* BiNbI8 (C2/m): PET-OMat-S+D3(BJ) (machine-learned potential) (remark: without LO-TO splitting) highest optical phonon frequency at Γ 208 cm⁻¹
* cubic zirconium(IV) oxide: PBEsol directionally averaged hole effective mass (harmonic mean) 0.698 m₀, G_Hill 123.9 GPa, Hill-averaged Young's modulus 320.0 GPa, single-crystal elastic constant C11 555.5 GPa, single-crystal elastic constant C12 105.2 GPa [experiment: Young's modulus = 210 GPa (cubic), C11 = 410 GPa (cubic, single crystal), C12 = 110 GPa (cubic, single crystal, Y2O3-stabilised, 4-20 wt% Y2O3); ZrO2 (phase not stated): shear modulus = 95 GPa (ceramic, 298 K, dense, CaO-stabilised)]
* PdNiSi2 (Pmn21): WC density of states N(E) averaged over approximately E_F ± 0.2 eV 0.291 states/eV per atom
* W4S5Se3 (Cm), -1% uniaxial strain along [001]: PBE+D3(BJ) directionally averaged hole effective mass (harmonic mean) 0.727 m₀, strain energy 1.345 meV atom⁻¹, uniaxial stress (tension positive) -2.287 GPa
* Ru4Ge3Si (R3), +1% biaxial strain in the (0001) plane: r2SCAN strain perpendicular to the (0001) plane -0.542 %
* TlY2CuS4 (Cmcm): PBE m_e* 0.59 m₀
* hafnium(IV) carbide (P63mc), -0.5% biaxial strain in the (0001) plane: PBE (remark: without LO-TO splitting) highest optical phonon frequency at Γ 657 cm⁻¹
* AuSn2Sb2 (Aea2), +1% biaxial strain in the (001) plane: PBE (remark: doubtful) density of states N(E) averaged over approximately E_F ± 0.2 eV 0.467 states/eV per atom